With RPBE//rev-vdW-DF2, we obtain for the cleavage reaction H2O2(a) → 2 OH(a) on the N(CH3)2-covered Mo(110) facet (4.5 N(CH3)2 per square nanometre) (1.12 nm² cell) (remark: the layer rearranges into a higher form than its reference, and a lower one may exist; only an estimate, as no saddle converged) a reverse activation barrier from the separately adsorbed products of 4.56 eV.